DFT results

1. diamond cubic Si (Fd-3m), Au on Si's site next to B on Si's site, in its lowest form at each charge: HSE (remark: the spin is unsure; the pair may not be bound; a charge isn't stable at this strain) transition level above the valence band top at -2% biaxial strain in the (001) plane in the most favourable orientation (0/-1) 0.913 eV